rev-vdW-DF2//r²SCAN+rVV10 gives the etch step (*Si)2Si(OH)2 + HF(g) → (*Si)SiF(OH)2 + *SiH (HF breaking the Si-Si back bond; once the site has reacted with 1 H2O) on silicon (100)-(2×1) with a single hydrogen on each dimer atom (1.18 nm² cell) (remark: r2SCAN+rVV10 missed its lab check on barriers) an E(TS) − E(adsorbed state) of 1.43 eV, a transition state energy with respect to the separated reactants of 1.03 eV and an activation barrier in the reverse direction of 2.17 eV.